Compound  Space group  Method  Remark  Result
3C-GaP  -  ensemble Monte Carlo (on r2SCAN's valleys corrected by HSE06)  -  electron drift velocity reduction from E$_{peak}$ to 2E_peak 13 %; peak drift velocity v$_{p}$ of electrons 0.97 10⁷ cm/s; field required for 90% of maximum electron velocity 64 kV/cm; electron mobility parallel to the electric field (Monte Carlo) 300 cm²/(V s); ensemble-averaged electron energy at a field strength of 100 kV/cm 0.170 eV; average electron velocity over the first 50 nm at 100 kV/cm 1.06 10⁷ cm/s
Ga$_{2}$SeS  P$\bar{6}$m2, No. 187  ensemble Monte Carlo (on r2SCAN's valleys corrected by HSE06)  -  electron drift velocity reduction from E$_{peak}$ to 2E_peak 13 %; peak drift velocity v$_{p}$ of electrons 0.68 10⁷ cm/s; field required for 90% of maximum electron velocity 160 kV/cm; electron mobility parallel to the electric field (Monte Carlo) 68 cm²/(V s); ensemble-averaged electron energy at a field strength of 20 kV/cm 0.040 eV; average electron velocity over the first 50 nm at 20 kV/cm 0.12 10⁷ cm/s
Ag2BeSiSe4  I-4  ensemble Monte Carlo (on r2SCAN's valleys corrected by HSE06)  -  electron drift velocity reduction from E$_{peak}$ to 2E_peak 28 %; peak drift velocity v$_{p}$ of electrons 1.75 10⁷ cm/s; field required for 90% of maximum electron velocity 28 kV/cm; electron mobility parallel to the electric field (Monte Carlo) 790 cm²/(V s); threshold field E$_{th}$ for peak electron velocity 38 kV/cm; ensemble-averaged electron energy at a field strength of 100 kV/cm 0.513 eV
AgZnInSe$_{3}$  Cm, No. 8  ensemble Monte Carlo (on r2SCAN's valleys corrected by HSE06)  -  electron drift velocity reduction from E$_{peak}$ to 2E_peak 30 %; peak drift velocity v$_{p}$ of electrons 1.90 10⁷ cm/s; field required for 90% of maximum electron velocity 12 kV/cm; electron mobility parallel to the electric field (Monte Carlo) 1700 cm²/(V s); threshold field E$_{th}$ for peak electron velocity 16 kV/cm; average electron velocity over the first 50 nm at 100 kV/cm 4.29 10⁷ cm/s
GaSiTe$_{3}$  P$\bar{3}$1m, No. 162  ensemble Monte Carlo (on r2SCAN's valleys corrected by HSE06)  with couplings borrowed from higher states  electron drift velocity reduction from E$_{peak}$ to 2E_peak 12 %; peak drift velocity v$_{p}$ of electrons 0.564 10⁷ cm/s; field required for 90% of maximum electron velocity 38 kV/cm; electron mobility parallel to the electric field (Monte Carlo) 170 cm²/(V s); ensemble-averaged electron energy at a field strength of 100 kV/cm 0.300 eV; average electron velocity over the first 50 nm at 100 kV/cm 0.88 10⁷ cm/s
Ag$_{2}$In$_{2}$SeS$_{3}$  C2, No. 5  ensemble Monte Carlo (on r2SCAN's valleys corrected by HSE06)  -  electron drift velocity reduction from E$_{peak}$ to 2E_peak 32 %; peak drift velocity v$_{p}$ of electrons 2.03 10⁷ cm/s; field required for 90% of maximum electron velocity 23 kV/cm; electron mobility parallel to the electric field (Monte Carlo) 1100 cm²/(V s); threshold field E$_{th}$ for peak electron velocity 31 kV/cm; ensemble-averaged electron energy at a field strength of 100 kV/cm 1.139 eV
Be2Ge2AsP3  C2  ensemble Monte Carlo (on r2SCAN's valleys corrected by HSE06)  -  electron drift velocity reduction from E$_{peak}$ to 2E_peak 9 %; peak drift velocity v$_{p}$ of electrons 1.091 10⁷ cm/s; field required for 90% of maximum electron velocity 37 kV/cm; electron mobility parallel to the electric field (Monte Carlo) 660 cm²/(V s); ensemble-averaged electron energy at a field strength of 100 kV/cm 0.219 eV; average electron velocity over the first 50 nm at 100 kV/cm 1.31 10⁷ cm/s
GaSnS$_{3}$  P$\bar{3}$1m, No. 162  ensemble Monte Carlo (on r2SCAN's valleys corrected by HSE06)  with the atoms held under strain  electron drift velocity reduction from E$_{peak}$ to 2E_peak 31 %; peak drift velocity v$_{p}$ of electrons 1.498 10⁷ cm/s; field required for 90% of maximum electron velocity 29 kV/cm; electron mobility parallel to the electric field (Monte Carlo) 600 cm²/(V s); threshold field E$_{th}$ for peak electron velocity 39 kV/cm; ensemble-averaged electron energy at a field strength of 100 kV/cm 0.404 eV
Sr2Zn3As2O2  I4/mmm  ensemble Monte Carlo (on r2SCAN's valleys corrected by HSE06)  with imaginary phonons left out  electron drift velocity reduction from E$_{peak}$ to 2E_peak 30 %; peak drift velocity v$_{p}$ of electrons 1.66 10⁷ cm/s; field required for 90% of maximum electron velocity 77 kV/cm; electron mobility parallel to the electric field (Monte Carlo) 260 cm²/(V s); threshold field E$_{th}$ for peak electron velocity 100 kV/cm; ensemble-averaged electron energy at a field strength of 20 kV/cm 0.045 eV
SrSn$_{3}$S$_{4}$  Pm, No. 6  ensemble Monte Carlo (on r2SCAN's valleys corrected by HSE06)  -  electron drift velocity reduction from E$_{peak}$ to 2E_peak 16 %; peak drift velocity v$_{p}$ of electrons 0.803 10⁷ cm/s; field required for 90% of maximum electron velocity 67 kV/cm; electron mobility parallel to the electric field (Monte Carlo) 170 cm²/(V s); ensemble-averaged electron energy at a field strength of 100 kV/cm 0.117 eV; average electron velocity over the first 50 nm at 100 kV/cm 0.84 10⁷ cm/s
Cu$_{2}$BeGeS$_{4}$  I$\bar{4}$2m, No. 121  ensemble Monte Carlo (on r2SCAN's valleys corrected by HSE06)  -  electron drift velocity reduction from E$_{peak}$ to 2E_peak 8 %; peak drift velocity v$_{p}$ of electrons 0.97 10⁷ cm/s; field required for 90% of maximum electron velocity 99 kV/cm; electron mobility parallel to the electric field (Monte Carlo) 240 cm²/(V s); ensemble-averaged electron energy at a field strength of 100 kV/cm 0.079 eV; average electron velocity over the first 50 nm at 100 kV/cm 0.864 10⁷ cm/s
chalcopyrite ZnSiAs$_{2}$  -  ensemble Monte Carlo (on r2SCAN's valleys corrected by HSE06)  -  electron drift velocity reduction from E$_{peak}$ to 2E_peak 8 %; peak drift velocity v$_{p}$ of electrons 0.78 10⁷ cm/s; field required for 90% of maximum electron velocity 59 kV/cm; electron mobility parallel to the electric field (Monte Carlo) 260 cm²/(V s); ensemble-averaged electron energy at a field strength of 100 kV/cm 0.239 eV; average electron velocity over the first 50 nm at 100 kV/cm 0.91 10⁷ cm/s